DFT results

Task: estimate the rev-vdW-DF2 result for GeI3 (R-3) (+3% biaxial strain in the (10-10) plane, other dimensions held).
Answer: computed E_g^dir 1.638 eV